Simulation summary

Within r²SCAN, C_Si at the C54-TiSi2(010)/Si(001) interface (1.35×10¹⁴/cm²) (remark: another sort of site lies lower; an idealized interface; this method failed its lab check) is found to have an electron SBH of 0.33 eV and a Schottky barrier height for holes of 0.45 eV.

GdVO4(110) covered by TaB2(10-11) was studied in r2SCAN+rVV10, where its shortest nearest-neighbor distance across the interface equals 2.04 Å and its potential step due to the interface dipole equals -0.20 eV.

Mo2N(101) covered by CoSi2(111) was studied in r2SCAN+rVV10, where its shortest nearest-neighbor distance across the interface equals 2.40 Å and its work function difference (CoSi2 minus Mo2N) equals 1.48 eV.

Within r2SCAN+rVV10, Fm-3m ThP(100) on Im-3m Nb(100) is found to have an ideal work of separation of 2.60 J/m², a shortest nearest-neighbor distance across the interface of 2.55 Å and a work function difference (ThP minus Nb) of -0.79 eV.

Pm-3m Ba3SnO(100) on Pnma AlO2H(100) was studied in r2SCAN+rVV10 (remark: this method failed a lab check: work of separation), where its ideal work of separation equals 0.59 J/m².

Within HSE, InGaP2(112) [zincblende (110)]/CdSiAs2(110), lattice match 3 (remark: not checked against measurements) is found to have a valence band offset ΔEv (positive if lower in CdSiAs2) of -0.20 eV and a conduction band offset ΔEc (positive if lower in CdSiAs2) of 0.13 eV.

monolayer WTeSe stacked on monolayer PtSTe was studied in HSE06 with r2SCAN's spin-orbit shift, where its calculated Eg(PtSTe) equals 1.230 eV and its calculated Eg(WTeSe) equals 1.493 eV.

R-3m Y2C(0001) on Fm-3m GeTe(111) was studied in r2SCAN+rVV10, where its shortest nearest-neighbor distance across the interface equals 2.98 Å and its potential step due to the interface dipole equals -0.43 eV.

Within r2SCAN+rVV10 with HSE06 band edges, monolayer PtSeS stacked on monolayer HfSeS is found to have a conduction band offset ΔEc (positive if lower in HfSeS) of 0.129 eV.

Within r2SCAN+rVV10, MoGe2(001) covered by RuAl(100) is found to have an ideal work of separation of 5.65 J/m², a shortest nearest-neighbor distance across the interface of 2.37 Å and a work function difference (RuAl minus MoGe2) of 0.15 eV.

Within r2SCAN+rVV10, Fm-3m Th(100) on I41/a SrMoO4(001) is found to have a shortest nearest-neighbor distance across the interface of 2.29 Å and a potential step due to the interface dipole of 0.20 eV.

Cmcm Pd3Te2(010) on Fd-3m YNi2(100) was studied in r2SCAN+rVV10, where its ideal work of separation equals 2.94 J/m², its shortest nearest-neighbor distance across the interface equals 2.43 Å and its work function difference (Pd3Te2 minus YNi2) equals 1.85 eV.

Within r²SCAN, a film of Ir on Si(110) is found to have an areal energy density of the interface of -1.70 J/m².

In3Be on amorphous ZrO2 was studied in r²SCAN (remark: a learned potential made the glass; this method failed a lab check: effective work function on HfO₂), where its metal gate effective work function equals 3.785 eV.

Y2SiO5(10-1)/SnO2(110) was studied in r2SCAN+rVV10 with HSE06 band edges, where its valence band offset ΔEv (positive if lower in SnO2) equals 0.21 eV and its conduction band offset ΔEc (positive if lower in SnO2) equals 3.92 eV.

a film of Zr5Si3 on Si(111), with As segregated at the interface was studied in r²SCAN, where its areal energy density of the interface equals 0.54 J/m².